Simulation summary

[DFT-r2SCAN] BaTiO₃ [#87], -1% biaxial strain in the (001) plane: hole mass (harmonic mean over directions) = 2.151 m_e, energy relative to the unstrained cell = 1.327 meV/atom, mean in-plane stress, positive in tension = -1.188 GPa
[DFT-r2SCAN] NaCuS [#129]: hole mass (harmonic mean over directions) = 0.546 m_e
[revPBE] matlockite (PbFCl), at 4 GPa: hole mass (harmonic mean over directions) = 0.879 m_e
[DFT-PBEsol] K₂PdCl₄ [#123] (remark: doubtful): hole mass (harmonic mean over directions) = 2.650 m_e